- interstitial H near the interface of amorphous SiO2 on monolayer MoS2, 5.1 Å into the amorphous SiO2 from interface 2, bonded to 1 O at charge +1, bonded to 1 Si at charge -1: HISS (remark: one site in one model; a metastable level in HSE06; its depth differs with its charge; the same calculation in HSE06 missed its lab check) transition level above valence band of monolayer MoS2 (0/-1) 1.60 eV
- amorphous In$_{2}$O$_{3}$ (a-In$_{2}$O$_{3}$), H atom (of a hydroxyl; nearest O at 0.986 and 1.88 Å; its O has In at 2.23 Å (which has 6 O), In at 2.38 Å (5 O), In at 2.59 Å (5 O)) at interstitial H (charge -1; as a hydroxyl; nearest metals In at 2.5 Å, In at 2.6 Å, In at 2.8 Å, In at 2.9 Å and In at 3.0 Å): HSE06 on r2SCAN geometries (remark: such values missed their lab check, which had only other elements; a learned potential made the glass; it may ionize in a larger cell; metals trap two of the electrons, and in HSE06 such forms are almost never as stable as charge +1; includes a lasting rearrangement of the glass) quadrupole coupling C_Q of ²H 0.234 MHz, field-gradient asymmetry η 0.07